Computed values

hybrid DFT (HSE06) run on tetragonal rutile SnO2, nearest-neighbor In_Sn–In_Sn pair, charge -1, spin 1/2, about Cs symmetry, nucleus: In with 6 O at 2.09 to 2.25 Å, part of the defect, 2.25 Å from the atom with the most spin (remark: the isotropic part lacks core polarization) finished: A_iso(¹¹⁵In) = -55.3 MHz, anisotropic ¹¹⁵In hyperfine interaction constant b (A∥ = a + 2b) = -1.87 MHz